r2SCAN+rVV10 with HSE06 band edges gives YScO3(110) on top of TeO3(01-12) a valence offset (film less substrate) of 0.29 eV and a conduction offset (film less substrate) of 3.45 eV.
r2SCAN+rVV10 predicts that a Ba3Nb2O8(0001)/ZnGa2O4(111) junction has a work of separation of 2.19 J/m², a shortest distance across of 1.92 Å and an interface dipole of -2.40 eV.
r2SCAN+rVV10 predicts that a cubic ZnS(110)/MoO3(100) junction has a work of separation of 0.31 J/m², a shortest distance across of 2.18 Å and an interface dipole of -0.16 eV.
r2SCAN+rVV10 with HSE06 band edges predicts that AlP(100) on top of Ba3TiS5(001) has a valence offset (film less substrate) of -0.29 eV and a conduction offset (film less substrate) of -0.23 eV.
DFT-HSE06 predicts that AlSb(110) on top of CuAlTe2(110) (remark: this method missed its lab check) has a conduction offset (film less substrate) of -0.20 eV.
dielectric-dependent PBE0 predicts that amorphous Al0.9Hf0.1O1.55 on GaAs (remark: a learned potential made the glass; this method failed its lab check) has a computed insulator gap of 7.107 eV.
DFT-r2SCAN gives substitutional Be on the In site at the Au(001)/InP(001) interface (1.43×10¹⁴/cm²) (remark: an idealized interface; this method failed its lab check on Si and Ge) an energy relative to the main interface site (in place of In, in the interior of InP) of 0.58 eV, an energy relative to the main interface site (in place of In, in the seventh atomic layer of InP) of 0.41 eV, an energy relative to the main interface site (in place of In, in the third atomic layer of InP) of 0.00 eV and an energy relative to the main interface site (in place of In, in the first atomic layer of InP) of 0.30 eV.
DFT-r2SCAN gives the RuB2/ZnO(000-1) metal-semiconductor junction an interface energy of 0.83 J/m².
r2SCAN+rVV10 gives P42/mnm IrO2(100) on Pnma La2TiO5(001) (remark: this method failed a lab check: work of separation) a work of separation of 2.00 J/m².
r2SCAN+rVV10 with HSE06 band edges gives cubic ZnS(110) contacted by Ni3Se2(10-11) (remark: this method failed a lab check: a barrier's change between two metals on one substrate) an electron barrier of 1.40 eV and a hole barrier of 2.00 eV.
r2SCAN+rVV10 gives a PtCoO2(11-20)/TaC(100) junction a work of separation of 2.26 J/m², a shortest distance across of 2.15 Å and a contact potential of 1.26 eV.
DFT-HSE06 gives 4H-SiC(0001)/TiC(111) heterointerface with B atoms occupying Si sites (3.05×10¹⁴/cm²) (remark: a lone dopant may differ; an idealized interface; the same calculation in r2SCAN failed its lab check on Si and Ge) a shift of the electron barrier (doped less clean) of -0.17 eV.
DFT-r2SCAN predicts that the interface between NiPd and a-HfO2 (remark: a learned potential made the glass; this method failed a lab check: effective work function on HfO₂) has an effective work function of 4.624 eV.
DFT-r2SCAN predicts that an a-SiO2/largely crystalline HfO2 stack with a dipole layer of 75% Nb/25% Sn oxide (remark: a learned potential made the glass) has a threshold shift of -0.261 V, an added thickness of 3.213 Å and an energy per cation from its crystalline oxide of 0.179 eV.
r2SCAN+rVV10 predicts that a trigonal La2O3(0001)/Bi4Si3O12(110) junction has a work of separation of 0.78 J/m², a shortest distance across of 2.17 Å and an interface dipole of -0.69 eV.
r2SCAN with HSE06 band edges predicts that the Mg2Cu/GaAs(110) metal-semiconductor junction (remark: this method failed its lab check) has an electron barrier of 0.71 eV and a hole barrier of 0.52 eV.
r2SCAN+rVV10 with HSE06 band edges gives Ir(111) on SrO(110) (rock salt structure) an electron barrier of 2.30 eV.
r2SCAN+rVV10 with HSE06 band edges gives ZnSiAs2(100) on top of BaSrTi2O6(110) [perovskite (100)] a valence offset (film less substrate) of 1.09 eV and a conduction offset (film less substrate) of -0.52 eV.
a dielectric-dependent hybrid + SOC predicts that BaTiO3/La0.5Y0.5Al0.25In0.75O3 on La0.5Y0.5Al0.25In0.75O3(001) has a hole barrier from the first layer into the second of 0.157 eV, a computed first layer's gap of 3.197 eV and a computed second layer's gap of 5.284 eV.
DFT-r2SCAN gives the Os/CdSe(10-10) metal-semiconductor junction an interface energy of 2.09 J/m².
r2SCAN+rVV10 gives a GdTaO4(001)/GeF2(100) junction a work of separation of 0.75 J/m², a shortest distance across of 1.83 Å and an interface dipole of -0.05 eV.
DFT-r2SCAN predicts that the Ta2Si/Si(111) metal-semiconductor junction, with Be segregation has an interface energy of 1.44 J/m².
r2SCAN+rVV10 gives Pnma BeAl2O4(100) on Cmce P(010) a work of separation of 0.65 J/m², a shortest distance across of 2.62 Å and an interface dipole of 1.01 eV.
r2SCAN+rVV10 with HSE06 band edges predicts that MgF2(100) on top of PbSe(100) has a valence offset (film less substrate) of -6.95 eV.